Simulation summary

smithsonite (CO3Zn) (R-3c) by GGA-PBE → theoretical E_gap 3.60 eV
monoclinic chromium niobium vanadium oxide (CrNbV2O8) (Cm) by r²SCAN+U → theoretical E_gap 0.82 eV